First-principles data

| Crystal | Space group | Method | Result |
|---|---|---|---|
| ZrV4Ru5 | No. 123 | DFT (r2SCAN) | NN V–Ru separation 2.48 angstrom; NN Zr–Ru separation 2.98 angstrom |
| PdSe2Br | No. 10 | DFT (r2SCAN) | Se–Se nearest-neighbor distance 2.35 angstrom; NN Pd–Se separation 2.52 angstrom; NN Pd–Br separation 2.69 angstrom |
| Ta6NbW5 | No. 71 | DFT (r2SCAN) | NN Ta–W separation 2.79 angstrom; NN Ta–Nb separation 2.82 angstrom |
| Ca2HfVO6 | C2/m | r²SCAN+U | NN V–O separation 1.88 angstrom; NN Hf–O separation 2.05 angstrom; NN Ca–O separation 2.35 angstrom |
| Na2PuGeSe4 | P2/m | r²SCAN+rVV10 | NN Pu–Se separation 2.79 angstrom; NN Ge–Se separation 2.80 angstrom; NN Na–Se separation 2.99 angstrom |
| Ba2CaCrO6 | Fm-3m | DFT (r2SCAN) | NN Cr–O separation 1.83 angstrom; NN Ca–O separation 2.27 angstrom; NN Ba–O separation 2.91 angstrom |
| PuNi2GeH | No. 63 | DFT (r2SCAN) | NN Ni–H separation 1.72 angstrom; NN Ni–Ge separation 2.39 angstrom; NN Pu–H separation 2.66 angstrom |
| Ce5AcN6 | No. 12 | DFT (r2SCAN) | NN Ce–N separation 2.43 angstrom; NN Ac–N separation 2.71 angstrom |
| NaAg2CuCl6 | No. 1 | r²SCAN+U | NN Cu–Cl separation 2.27 angstrom; NN Ag–Cl separation 2.46 angstrom; NN Na–Cl separation 2.70 angstrom |
| Sr2InSnO6 | No. 14 | DFT (r2SCAN) | NN Sn–O separation 2.05 angstrom; NN In–O separation 2.14 angstrom; NN Sr–O separation 2.52 angstrom |
| K3Sr2NpSe6 | No. 12 | r²SCAN+rVV10 | NN Np–Se separation 2.78 angstrom; NN Sr–Se separation 3.09 angstrom; NN K–Se separation 3.23 angstrom |
| Ca2Ru3O8 | No. 12 | DFT (r2SCAN) | NN Ru–O separation 1.96 angstrom; NN Ca–O separation 2.30 angstrom |
| Ni3OF5 | No. 1 | r²SCAN+U | NN Ni–O separation 1.93 angstrom; NN Ni–F separation 1.98 angstrom |
| Rb2MnAlSe4 | Fddd | r²SCAN+rVV10 | NN Al–Se separation 2.39 angstrom; NN Mn–Se separation 2.43 angstrom; NN Rb–Se separation 3.56 angstrom |
| LiBaSbCl6 | P312 | r²SCAN+rVV10 | NN Li–Cl separation 2.57 angstrom; NN Sb–Cl separation 2.66 angstrom; NN Ba–Cl separation 3.07 angstrom |
| ordered Na0.25Li0.75NO3 | No. 155 | DFT (r2SCAN) | NN N–O separation 1.25 angstrom; NN Li–O separation 2.05 angstrom; NN Na–O separation 2.41 angstrom |
| InSn2 | No. 139 | DFT (r2SCAN) | Sn–Sn nearest-neighbor distance 3.32 angstrom; NN In–Sn separation 3.35 angstrom |
| Sc4AgAl12 | No. 229 | DFT (r2SCAN) | NN Ag–Al separation 2.52 angstrom; Al–Al nearest-neighbor distance 2.70 angstrom; NN Sc–Al separation 2.98 angstrom |
| Ba5Zn6 | No. 65 | DFT (r2SCAN) | Zn–Zn nearest-neighbor distance 2.52 angstrom; NN Ba–Zn separation 3.41 angstrom |
| TmRu4B4 | No. 142 | DFT (r2SCAN) | B–B nearest-neighbor distance 1.79 angstrom; NN Ru–B separation 2.12 angstrom; NN Tm–Ru separation 2.89 angstrom |
| CuScSnSe3 | C2/m | DFT (r2SCAN) | NN Cu–Se separation 2.40 angstrom; NN Sc–Se separation 2.69 angstrom; NN Sn–Se separation 2.94 angstrom |
| CuAmOTe | No. 129 | DFT (r2SCAN) | NN Am–O separation 2.34 angstrom; NN Cu–Te separation 2.63 angstrom |
| Li2MgSnCl6 | No. 146 | DFT (r2SCAN) | NN Li–Cl separation 2.46 angstrom; NN Mg–Cl separation 2.52 angstrom; NN Sn–Cl separation 2.80 angstrom |
| Zn2In2Sn | No. 10 | DFT (r2SCAN) | Zn–Zn nearest-neighbor distance 2.47 angstrom; NN Zn–Sn separation 2.69 angstrom; NN Zn–In separation 3.03 angstrom |